[PBE0@PBE] hexagonal RbMgF3, (0001) in-plane biaxial strain of +1.2%: theoretical smallest direct gap = 9.908 eV
[HSE06] tetragonal LaSc2S4I [P4/mmm, tetragonal], same cell size and shape as LaSc2S4Br: theoretical smallest direct gap = 1.499 eV
[HSE06] hexagonal TlI [P63/mmc, hexagonal]: theoretical smallest direct gap = 3.263 eV [lab value: TlI (Cmcm): band gap 2.79 eV]
[PBEsol] trigonal SiC [P3m1, trigonal], (10-10) in-plane biaxial strain of -3%: theoretical smallest direct gap = 2.607 eV [lab value: unstrained SiC (cubic, F-43m): smallest direct gap 6.0 eV (300 K)]